Computed values

crystal & space group & system & theory & result \\
\hline
monoclinic sodium strontium lanthanum selenide NaSr$_2$LaSe$_4$ & No. 10 & (001) in-plane biaxial strain of -1.5% & vdW-DF & volume per atom 30.7 Å3/atom \\
rhombohedral Sc$_2$SbSe & No. 166 & - & DFT (LDA) & volume per atom 21.3 Å3/atom \\
rhombohedral CdB$_2$PbO$_6$ & No. 148 & (10$\bar{1}$0) in-plane biaxial strain of -1.2% & DFT (LDA) & calculated smallest direct gap 1.947 eV \\
trigonal K$_3$BrI$_2$ & No. 164 & - & HSE12 & calculated E$_{gap}$ 5.13 eV \\
tetragonal calcium rhodium cobalt phosphide CaRhCoP$_2$ & No. 119 & - & DFT-PBEsol & ΔH$_f$ -0.96 eV atom⁻¹ \\
ZnLaYAl & F-43m & - & PET-MAD-S 1.6 (machine-learned potential) & lowest optical phonon frequency at Γ (imaginary shown as negative) 102.2 cm-1 \\
cubic Ti-V-Au compound TiV$_2$Au & No. 216 & - & SevenNet-0 (machine-learned potential) & volume per atom 15.5 Å3/atom \\
Rb2HgSiSe4 & I-42m & - & HISS & calculated E$_{gap}$ 3.22 eV \\